{"formula": "spinel CuGa2O4", "sg": "Fd-3m", "xc": "r²SCAN+D3(BJ)-ATM", "spin polarization near the Fermi level [%]": -97.25, "largest atomic spin magnetic moment [Bohr magnetons]": 0.660}
{"formula": "MnIrCo4 intermetallic", "sg": "F-43m", "xc": "PBEsol", "remark": "doubtful: two programs disagree under PBEsol", "spin polarization near the Fermi level [%]": -51.14}